Calculated properties

formula  case  functional  remark  quadrupole coupling C_Q of ⁶⁷Zn [MHz]
amorphous Ga-Zn-O with Ga:Zn = 1:5  Zn atom (bonded to 4 O; 3.95 Å from the defect) at interstitial H (charge +1; as a hydroxyl; nearest metals Zn at 2.4 Å, Ga at 2.5 Å, Zn at 2.6 Å, Zn at 2.6 Å and Zn at 2.8 Å)  LAK on r²SCAN geometries  such values missed their lab check; a learned potential made the glass; includes a lasting rearrangement of the glass  29.5
amorphous In-Zn-O with In:Zn = 1:2  Zn atom (bonded to 4 O; 3.12 Å from the defect) at interstitial H (charge -1; as H on metal; nearest metals Zn at 1.6 Å, In at 1.8 Å, Zn at 2.4 Å, Zn at 2.9 Å and Zn at 3.1 Å)  LAK on r²SCAN geometries  such values missed their lab check; a learned potential made the glass; usually not the lowest form at this charge; the sign means little, as η is near 1  19.8